Simulation summary

Na2Cr2USe6 in C2/m
functional: r²SCAN
band centre from the valence band top (filled shells, Se 4p): -2.84 eV